Simulation summary

r2SCAN+U+rVV10 gives AlFeBr6 (Cm, monoclinic) an atomic volume of 33.8 Å³/atom.
r2SCAN predicts that Ca(AsF3)(AsF6)2 (P212121) has an atomic volume of 15.0 Å³/atom.